Q: What does optB88-vdW on rev-vdW-DF2 geometries give for an ordered monolayer of the phosphonic acid C11H25O4P (R-PO(OH)2 → RPO3H* + ½ H2, R = 11-hydroxyundecyl) on clean nickel (111) surface (molecular coverage 3.85 nm⁻², 1 per periodic cell) (remark: not checked against measurements; uncertain by about 0.2 μB)?
A: The spin moment change Δms of the FM slab on coating is 0.2 μB per molecule.